{"formula": "interstitial Bi impurity in hydrogenated silicon nitride dielectric (amorphous SiN:H, [H] = 20 at.%)", "case": "charge +1, Fermi level at mid-gap, mean over cells' lowest sites", "xc": "PBEsol on r2SCAN geometries", "remark": "not checked against measurements; the glass is a bond-switching model; the guest binds to a flaw of the glass in some cells", "E_sol vs. bulk Bi [eV]": 2.36, "solution energy (atomic Bi reference) [eV]": -0.54}
{"formula": "extra Sn atom in amorphous SiO2 with one OH group per six Si", "case": "charge +2, Fermi level at mid-gap, mean over cells' lowest sites", "xc": "r2SCAN+rVV10 on r2SCAN geometries", "remark": "not checked against measurements; the glass is a bond-switching model", "E_sol vs. bulk Sn [eV]": 1.87, "solution energy (atomic Sn reference) [eV]": -1.51}
{"formula": "Ni3Si", "sg": "Pm-3m", "case": "Be on Si's site", "xc": "optB86b-vdW on r2SCAN geometries", "remark": "not checked against measurements", "Be impurity formation energy, referenced to bulk Be and bulk Si [eV]": 1.18}
{"formula": "hexagonal Al1 C1 Ti2", "sg": "P63/mmc, hexagonal", "case": "Pd(C) center", "xc": "RPBE on r2SCAN geometries", "remark": "not checked against measurements", "Pd impurity formation energy, referenced to bulk Pd and diamond [eV]": 5.60}
{"formula": "Ti2N", "sg": "P42/mnm", "case": "interstitial He, most stable site with zero-point energy, He next to 4 Ti and 4 N, He taken from He gas", "xc": "DFT-r2SCAN", "remark": "not checked against measurements", "ZPE-corrected solution energy [eV]": 3.20}
{"formula": "cubic Mo3 Si1", "sg": "Pm-3n, cubic", "case": "Sb(i) center", "xc": "RPBE on r2SCAN geometries", "remark": "not checked against measurements; it pushes an atom of Si off its site", "E_sol(Sb) vs. bulk Sb [eV]": 7.30}
{"formula": "tetragonal N3 Ta4", "sg": "I4/mmm, tetragonal", "case": "Mn(i) center, vacancy-ordered rock-salt structure", "xc": "RPBE on r2SCAN geometries", "remark": "not checked against measurements", "E_sol(Mn) vs. bulk Mn [eV]": 4.60}
{"formula": "cubic Ni1 Si2", "sg": "Fm-3m, cubic", "case": "Ta(i) center", "xc": "DFT-r2SCAN", "remark": "not checked against measurements", "E_sol(Ta) vs. bulk Ta [eV]": 0.69}